Computed values

| Compound | System | Functional | Remark | Energy of segregation from the same kind of site in bulk Al3Sc to the most stable site (negative if bound) [eV] |
|---|---|---|---|---|
| Ta substituting for Sc at the Σ5 (310)[001] symmetric tilt grain boundary in L12 Al3Sc | areal solute density 0.95 atoms/nm² | RPBE | not checked against measurements | -0.44 |